## Li2SrSiTe4 (I-42m), carriers: electrons, per-atom: 0.1
r2SCAN results
r2SCAN superconducting Tc for n-type doping of 0.1 electrons/atom: 10.8 K
superconducting critical temperature Tc at an electron doping of 0.1 per atom (anisotropic theory, r2SCAN): 11.2 K
λ (r2SCAN, electron doping of 0.1 e/atom): 1.74
r2SCAN logarithmically averaged phonon energy ħω_log with 0.1 added electrons per atom: 6.4 meV